Simulation summary

r2SCAN run on Ba4SnPbO8 [Cmmm] finished: cell volume per atom = 17.1 Å3/atom